DFT results

HSE06 run on CaNbRh2 in P4/mmm, #123 finished: computed electronic band gap = 0.0 eV
r²SCAN run on SrCuBi in R3m, #160, Ag_Cu defect (7-fold site), 1-in-8 replacement finished: a = 4.647 Å, unit cell dimension c = 27.80 Å, average distance from the impurity site to the 7 nearest atoms = 3.026 Å, relative variation of the volume per atom = 1.288 %